Calculations on cubic perovskite TlCdCl3 with GW (G₀W₀@LDA) yield a theoretical bandgap energy of 3.65 eV.